Computed values

r2SCAN predicts that ordered Sn₀.₂Ge₀.₈Se (Immm) (-2% uniaxial strain along [001]) has a distance from selenium to the furthest atom in its first coordination sphere of 2.939 angstrom.

HSE06+D3 gives C4H9PO4Se (Pc) (at 2 GPa) a distance from selenium to the furthest atom in its first coordination sphere of 1.933 angstrom and a relative change in volume ΔV/V0 of -11.48 %.

r2SCAN gives ordered Sb₂Se₀.₅Te₂.₅ (Imm2) (at 1.5 GPa) a distance from selenium to the furthest atom in its first coordination sphere of 3.134 angstrom and a relative change in volume ΔV/V0 of -3.166 %.

HSE06 predicts that ordered Cd₀.₂Zn₀.₈S₀.₄Se₀.₆ (Imm2) (-2% biaxial strain in the (100) plane) has a distance from selenium to the furthest atom in its first coordination sphere of 2.606 angstrom and a strain component in the direction normal to (100) of 1.651 %.

r2SCAN+D3(BJ) predicts that PtHf₂S₂Se₄ (Cm) (+1% uniaxial strain along [001]) has a distance from selenium to the furthest atom in its first coordination sphere of 2.711 angstrom and a ⟨ε⊥⟩ of -0.277 %.

r2SCAN+D3(BJ) gives BiSe₂ (C2/m) (+0.75% biaxial strain in the (001) plane) a distance from selenium to the furthest atom in its first coordination sphere of 2.965 angstrom and a strain component in the direction normal to (001) of -0.564 %.

HSE06 predicts that PbCd3SeTe3 (Pmm2) has a distance from selenium to the furthest atom in its first coordination sphere of 2.930 angstrom.

HSE06 gives ordered Ba₀.₅Sr₀.₅AgAuSnSe₄ (P2) (+1% biaxial strain in the (001) plane) a distance from selenium to the furthest atom in its first coordination sphere of 2.566 angstrom and a strain component in the direction normal to (001) of -1.741 %.